Simulation summary

formula, case, method, Si-Br separation at the saddle point (bond formed in the reaction) [Å], "silicon-bromine distance in the transition-state geometry, for the bond that breaks [Å]", ν_imag of the transition state (lower bound) [cm-1]
"bare Si(100), with buckled dimers (p(2×2))", "etch step (*Si)2(*SiBr)SiBr → (*Si)2SiBr2 + *Si (Br moving from its neighbour; once the site has reacted with 1 Br2), 1.18 nm² cell", r²SCAN+rVV10, 2.38, 2.72, 119